First-principles data

According to rev-vdW-DF2, the reaction Ni(CH2CHCH2)(Cp)* → Ni(Cp)* + CH2CHCH2* on Ni/Si-terminated NiSi(111) precovered with 2.6 H per nm² (1.16 nm² of surface per periodic cell) (remark: the barrier may be too high, as the path starts above the reactants' lowest state; the layer rearranges into a higher form than its reference, and a lower one may exist) has a d_TS(Ni-C), breaking bond of 2.84 angstrom, a ν_imag of the transition state (magnitude, slab frozen) of 91 cm-1, a Bader charge on the adsorbate in the transition state (net) of -0.64 e and a ZPVE correction to the forward barrier height of -0.04 eV. According to rev-vdW-DF2, the reaction Ni(CH2CHCH2)(Cp)* → Ni(Cp)* + CH2CHCH2* on Si-terminated NiSi2(111) precovered with 7.8 Cl per nm² (1.15 nm² cell) (remark: the surface itself rearranges; the layer rearranges into a higher form than its reference, and a lower one may exist) has a d_TS(Ni-C), breaking bond of 2.91 angstrom, a ν_imag of the transition state (magnitude, slab frozen) of 76 cm-1, a Bader charge on the adsorbate in the transition state (net) of 0.05 e and a ZPVE correction to the forward barrier height of -0.03 eV.